RbKMnBr$_4$ [P2$_1$/m] by r²SCAN+U+rVV10 => Rb 4p orbital occupancy per atom 6.0, mean energy of the filled rubidium 4p states measured from the valence band edge -9.49 eV, K 3p orbital occupancy per atom 6.0, mean energy of the filled potassium 3p states measured from the valence band edge -12.23 eV, Mn 3d orbital occupancy per atom 5.2, mean energy of the filled manganese 3d states measured from the valence band edge -2.82 eV